DFT results

Calculations on triclinic V₂Se₃ (P1̄, triclinic) with r2SCAN meta-GGA yield an electrons per atom (filled shells, V 3d) of 3.7, a band centre from the valence band top (filled shells, V 3d) of -1.91 eV, an electrons per atom (filled shells, Se 4p) of 4.6 and a band centre from the valence band top (filled shells, Se 4p) of -3.27 eV.

With r2SCAN meta-GGA, we obtain for Li2AuSn2 (I41/amd) an electrons per atom (filled shells, Au 5d) of 9.7, a band centre from the Fermi level (filled shells, Au 5d) of -4.95 eV, an electrons per atom (filled shells, Sn 5s) of 1.5, a band centre from the Fermi level (filled shells, Sn 5s) of -7.28 eV, an electrons per atom (filled shells, Sn 5p) of 3.1 and a band centre from the Fermi level (filled shells, Sn 5p) of -2.66 eV.

Calculations on tetragonal Li₇CrN₄ (P4₂/nmc, tetragonal) with r2SCAN meta-GGA yield an electrons per atom (filled shells, Cr 3d) of 4.3, a band centre from the valence band top (filled shells, Cr 3d) of -4.65 eV, an electrons per atom (filled shells, N 2p) of 4.6 and a band centre from the valence band top (filled shells, N 2p) of -3.93 eV.

With r2SCAN meta-GGA, we obtain for monoclinic Lu₂Co₃Si₅ (C2/c, monoclinic) an electrons per atom (filled shells, Lu 5d) of 2.5, a band centre from the Fermi level (filled shells, Lu 5d) of -3.52 eV, an electrons per atom (filled shells, Lu 4f) of 14, a band centre from the Fermi level (filled shells, Lu 4f) of -4.72 eV, an electrons per atom (filled shells, Co 3d) of 8.0 and a band centre from the Fermi level (filled shells, Co 3d) of -2.19 eV.

Calculations on triclinic Mn₁₂O₅F₁₉ (P1, triclinic) with r2SCAN+U yield an electrons per atom (filled shells, Mn 3d) of 5.0, a band centre from the Fermi level (filled shells, Mn 3d) of -3.39 eV, an electrons per atom (filled shells, O 2p) of 5.1, a band centre from the Fermi level (filled shells, O 2p) of -3.64 eV, an electrons per atom (filled shells, F 2p) of 5.7 and a band centre from the Fermi level (filled shells, F 2p) of -5.51 eV.

With r2SCAN meta-GGA, we obtain for Sc2AuAlC (P4/mmm) an electrons per atom (filled shells, Sc 3d) of 1.8, a band centre from the Fermi level (filled shells, Sc 3d) of -2.57 eV, an electrons per atom (filled shells, Au 5d) of 9.6, a band centre from the Fermi level (filled shells, Au 5d) of -5.06 eV, an electrons per atom (filled shells, Al 3p) of 2.2 and an electrons per atom (filled shells, C 2p) of 3.7.

With r2SCAN meta-GGA, we obtain for Rb2OsF8 (Imm2) an electrons per atom (filled shells, Rb 4p) of 6.0, a band centre from the valence band top (filled shells, Rb 4p) of -9.13 eV, an electrons per atom (filled shells, Os 5d) of 4.7, a band centre from the valence band top (filled shells, Os 5d) of -5.52 eV, an electrons per atom (filled shells, F 2p) of 5.5 and a band centre from the valence band top (filled shells, F 2p) of -4.14 eV.

With r2SCAN meta-GGA, we obtain for hexagonal Zr₆MnSi₂ (P6̄2m, hexagonal) an electrons per atom (filled shells, Zr 4d) of 3.1, a band centre from the Fermi level (filled shells, Zr 4d) of -1.58 eV, an electrons per atom (filled shells, Mn 3d) of 5.7, a band centre from the Fermi level (filled shells, Mn 3d) of -2.37 eV, an electrons per atom (filled shells, Si 3p) of 3.1 and a band centre from the Fermi level (filled shells, Si 3p) of -2.53 eV.

Calculations on triclinic C₁₁H₁₈Cl₂N₄OPdS (P1̄, triclinic) with r2SCAN+rVV10 yield an electrons per atom (filled shells, Cl 3p) of 5.6 and a band centre from the valence band top (filled shells, Cl 3p) of -1.63 eV.

Calculations on ScMnFe4 (F-43m) with r2SCAN meta-GGA yield an electrons per atom (filled shells, Sc 3d) of 2.0, a band centre from the Fermi level (filled shells, Sc 3d) of -1.56 eV, an electrons per atom (filled shells, Mn 3d) of 5.6, a band centre from the Fermi level (filled shells, Mn 3d) of -2.21 eV, an electrons per atom (filled shells, Fe 3d) of 6.8 and a band centre from the Fermi level (filled shells, Fe 3d) of -2.02 eV.

With r2SCAN meta-GGA, we obtain for triclinic Bi₃O₂(AsO₄)₂ (P1̄, triclinic) an electrons per atom (filled shells, Bi 6s) of 1.7, a band centre from the valence band top (filled shells, Bi 6s) of -7.90 eV, an electrons per atom (filled shells, Bi 6p) of 1.2, a band centre from the valence band top (filled shells, Bi 6p) of -3.60 eV, an electrons per atom (filled shells, As 4s) of 0.5 and a band centre from the valence band top (filled shells, As 4s) of -8.50 eV.

Calculations on monoclinic KCoC₄O₄ (C2/c, monoclinic) with r2SCAN meta-GGA yield an electrons per atom (filled shells, K 3p) of 6.0, a band centre from the valence band top (filled shells, K 3p) of -13.07 eV, an electrons per atom (filled shells, Co 3d) of 7.8, a band centre from the valence band top (filled shells, Co 3d) of -1.70 eV, an electrons per atom (filled shells, C 2p) of 2.3 and a band centre from the valence band top (filled shells, C 2p) of -5.34 eV.

Calculations on Zr2IrSi (P21/m) with r2SCAN meta-GGA yield an electrons per atom (filled shells, Zr 4d) of 3.0, a band centre from the Fermi level (filled shells, Zr 4d) of -2.33 eV, an electrons per atom (filled shells, Ir 5d) of 7.9, a band centre from the Fermi level (filled shells, Ir 5d) of -3.37 eV, an electrons per atom (filled shells, Si 3p) of 3.1 and a band centre from the Fermi level (filled shells, Si 3p) of -3.16 eV.

With r2SCAN meta-GGA, we obtain for orthorhombic Sc₆Ga₅Al (Immm, orthorhombic) an electrons per atom (filled shells, Sc 3d) of 1.9, a band centre from the Fermi level (filled shells, Sc 3d) of -2.01 eV, an electrons per atom (filled shells, Ga 4s) of 1.2, a band centre from the Fermi level (filled shells, Ga 4s) of -6.85 eV, an electrons per atom (filled shells, Ga 4p) of 2.4 and a band centre from the Fermi level (filled shells, Ga 4p) of -2.79 eV.

Calculations on monoclinic C₂H₆CdO₆ (cadmium formate dihydrate) (P2₁/c, monoclinic) with r2SCAN+rVV10 yield an electrons per atom (filled shells, O 2p) of 4.9 and a band centre from the valence band top (filled shells, O 2p) of -3.20 eV.

Calculations on La3Pd2Au (R-3c) with r2SCAN meta-GGA yield an electrons per atom (filled shells, Au 5d) of 9.6 and a band centre from the Fermi level (filled shells, Au 5d) of -5.18 eV.

With r2SCAN meta-GGA, we obtain for Fe16SiC4 (C2/m) an electrons per atom (filled shells, Fe 3d) of 6.7, a band centre from the Fermi level (filled shells, Fe 3d) of -2.97 eV, an electrons per atom (filled shells, Si 3p) of 3.3, a band centre from the Fermi level (filled shells, Si 3p) of -5.04 eV, an electrons per atom (filled shells, C 2p) of 3.6 and a band centre from the Fermi level (filled shells, C 2p) of -5.62 eV.

Calculations on tetragonal FeCo₁₅Ni₄ (P4/mmm, tetragonal) with r2SCAN meta-GGA yield an electrons per atom (filled shells, Fe 3d) of 6.7, a band centre from the Fermi level (filled shells, Fe 3d) of -3.01 eV, an electrons per atom (filled shells, Co 3d) of 7.7, a band centre from the Fermi level (filled shells, Co 3d) of -2.99 eV, an electrons per atom (filled shells, Ni 3d) of 8.8 and a band centre from the Fermi level (filled shells, Ni 3d) of -2.38 eV.

Calculations on monoclinic SrPdPtBi₂ (P2₁/m, monoclinic) with r2SCAN+rVV10 yield an electrons per atom (filled shells, Bi 6p) of 3.5 and a band centre from the Fermi level (filled shells, Bi 6p) of -3.31 eV.

With r2SCAN meta-GGA, we obtain for LuP5O14 (C2/c) an electrons per atom (filled shells, O 2p) of 4.9 and a band centre from the valence band top (filled shells, O 2p) of -3.10 eV.

With r2SCAN meta-GGA, we obtain for MgZr2Cu2 (P4/mbm) an electrons per atom (filled shells, Zr 4d) of 3.4, a band centre from the Fermi level (filled shells, Zr 4d) of -1.80 eV, an electrons per atom (filled shells, Cu 3d) of 9.6 and a band centre from the Fermi level (filled shells, Cu 3d) of -3.63 eV.

Calculations on monoclinic Sc₆GeTe₂Se₃ (C2/m, monoclinic) with r2SCAN meta-GGA yield an electrons per atom (filled shells, Sc 3d) of 1.9, a band centre from the Fermi level (filled shells, Sc 3d) of -2.91 eV, an electrons per atom (filled shells, Ge 4s) of 1.4, a band centre from the Fermi level (filled shells, Ge 4s) of -8.99 eV, an electrons per atom (filled shells, Ge 4p) of 3.4 and a band centre from the Fermi level (filled shells, Ge 4p) of -2.41 eV.

Calculations on triclinic C₁₉H₁₁Cl₂MnN₃ (P1̄, triclinic) with r2SCAN+rVV10 yield an electrons per atom (filled shells, H 1s) of 0.6, a band centre from the valence band top (filled shells, H 1s) of -6.61 eV, an electrons per atom (filled shells, Cl 3p) of 5.7 and a band centre from the valence band top (filled shells, Cl 3p) of -2.43 eV.

Calculations on monoclinic CuGaSeS (Cc, monoclinic) with r2SCAN meta-GGA yield an electrons per atom (filled shells, Cu 3d) of 9.8, a band centre from the valence band top (filled shells, Cu 3d) of -1.87 eV, an electrons per atom (filled shells, Ga 4s) of 1.0, a band centre from the valence band top (filled shells, Ga 4s) of -8.27 eV, an electrons per atom (filled shells, Ga 4p) of 1.7 and an electrons per atom (filled shells, Se 4p) of 4.6.

With r2SCAN+rVV10, we obtain for monoclinic PbPdNpSe₃ (P2₁/m, monoclinic) an electrons per atom (filled shells, Np 5f) of 4.1, a band centre from the Fermi level (filled shells, Np 5f) of -0.83 eV, an electrons per atom (filled shells, Se 4p) of 4.4 and a band centre from the Fermi level (filled shells, Se 4p) of -2.92 eV.

With r2SCAN meta-GGA, we obtain for monoclinic YZn₁₁Ga (C2/m, monoclinic) an electrons per atom (filled shells, Y 4d) of 3.0, a band centre from the Fermi level (filled shells, Y 4d) of -2.35 eV, an electrons per atom (filled shells, Zn 3d) of 10, a band centre from the Fermi level (filled shells, Zn 3d) of -7.98 eV, an electrons per atom (filled shells, Ga 4s) of 1.5 and a band centre from the Fermi level (filled shells, Ga 4s) of -7.54 eV.

With r2SCAN meta-GGA, we obtain for monoclinic NiInS₂ (Cc, monoclinic) an electrons per atom (filled shells, Ni 3d) of 8.7, a band centre from the Fermi level (filled shells, Ni 3d) of -2.08 eV, an electrons per atom (filled shells, In 5s) of 1.0, a band centre from the Fermi level (filled shells, In 5s) of -7.30 eV, an electrons per atom (filled shells, In 5p) of 1.5 and an electrons per atom (filled shells, S 3p) of 4.7.

Calculations on hexagonal BaZnAl (P6̄m2, hexagonal) with r2SCAN meta-GGA yield an electrons per atom (filled shells, Ba 5p) of 6.0, a band centre from the Fermi level (filled shells, Ba 5p) of -13.72 eV, an electrons per atom (filled shells, Zn 3d) of 10, a band centre from the Fermi level (filled shells, Zn 3d) of -7.18 eV, an electrons per atom (filled shells, Al 3p) of 3.2 and a band centre from the Fermi level (filled shells, Al 3p) of -1.34 eV.

With r2SCAN+rVV10, we obtain for Ba8Pt3S (R-3m) an electrons per atom (filled shells, Ba 5p) of 6.0, a band centre from the Fermi level (filled shells, Ba 5p) of -14.31 eV, an electrons per atom (filled shells, Pt 5d) of 9.5, a band centre from the Fermi level (filled shells, Pt 5d) of -3.08 eV, an electrons per atom (filled shells, S 3p) of 5.5 and a band centre from the Fermi level (filled shells, S 3p) of -3.76 eV.

Calculations on trigonal Ba₂YCu₂F₁₁ (P3₂, trigonal) with r2SCAN+U yield an electrons per atom (filled shells, Ba 5p) of 5.9, a band centre from the valence band top (filled shells, Ba 5p) of -8.92 eV, an electrons per atom (filled shells, Y 4d) of 1.0, a band centre from the valence band top (filled shells, Y 4d) of -2.70 eV, an electrons per atom (filled shells, Cu 3d) of 9.1 and a band centre from the valence band top (filled shells, Cu 3d) of -2.39 eV.

Calculations on hexagonal La₃Mg₃Pt₂Cu (P6̄2m, hexagonal) with r2SCAN meta-GGA yield an electrons per atom (filled shells, Cu 3d) of 9.8 and a band centre from the Fermi level (filled shells, Cu 3d) of -3.08 eV.

With r2SCAN+rVV10, we obtain for C18H12N2S2 (C2) an electrons per atom (filled shells, C 2p) of 2.8, a band centre from the valence band top (filled shells, C 2p) of -4.54 eV, an electrons per atom (filled shells, H 1s) of 0.7, a band centre from the valence band top (filled shells, H 1s) of -5.60 eV, an electrons per atom (filled shells, N 2p) of 3.5 and a band centre from the valence band top (filled shells, N 2p) of -3.53 eV.